Calculated properties

With LDA, we obtain for CaAs in F-43m, #216 an E_form of -0.2 eV per atom. Calculations on Ru5MoSi4 in P4/mmm, #123 with SevenNet-0 (machine-learned potential) yield a C44 of 47.85 GPa, a νH of 0.406, an aggregate compressional wave velocity VP of 6.252 km/s, a polycrystalline shear wave velocity of 2.491 km/s and a Debye temperature ΘD from the average sound velocity of 355.2 K.